First-principles data

- a-InGaZnO₄ at a low density of 5.53 g/cm³, metal atom (of those within 4 Å) whose 1s level changes most at interstitial H (charge +1): LAK ΔSCF on r2SCAN geometries (remark: not checked against measurements; a learned potential made the glass; some sites aren't minima in HSE06; some sites include a lasting rearrangement of the glass) 1σ of the Zn 2p CLS (N = 11 sites with Zn as that atom) 0.27 eV
- homogeneous gas-phase silylation step Nb(CH₃O)₅ + Si₂H₆ → Nb(CH₃O)₄(SiH₃) + SiH₃OCH₃: ωB97X-D3(BJ) reacting Nb-O bond length in reactant 1 1.90 angstrom, Mayer bond order (MBO) of the reactive Nb–O bond in the first reactant 0.96, Hirshfeld partial charge on the Nb atom of the first reactant 1.00 e, length of the reacting Si–Si bond in the second reactant 2.33 angstrom, Mayer bond order of the reacting Si–Si bond in the second reactant 0.95, Hirshfeld charge of the reacting Si atom in the second reactant 0.2 e